Calculated properties

We ran r²SCAN+U on monoclinic VZrO4 (P21/c, No. 14) and found that its net spin moment is 0.00 Bohr magnetons per atom.

We ran r2SCAN on monoclinic BaInAs2O8 (C2/m, No. 12) and found that its net spin moment is 0.08 Bohr magnetons per atom.

When orthorhombic V2LaSr3O8 (Amm2, No. 38) is calculated with r²SCAN+U, the net spin moment is 0.00 Bohr magnetons per atom.

When BaGaWO5 (C2/c) is calculated with r²SCAN+U, the net spin moment is 0.00 Bohr magnetons per atom.

When monoclinic Cu5O12P2 (P21/c, No. 14) is calculated with r2SCAN, the net spin moment is 0.05 Bohr magnetons per atom.

We ran r2SCAN on rhombohedral TlBa7B6O18 (R-3, No. 148) and found that its net spin moment is 0.03 Bohr magnetons per atom.

When orthorhombic CaNiVO9P2 (Pnma, No. 62) is calculated with r²SCAN+U, the net spin moment is 0.00 Bohr magnetons per atom.

When tetragonal CoMgLa2Ba (P4/mmm, No. 123) is calculated with r2SCAN, the net spin moment is 0.00 Bohr magnetons per atom.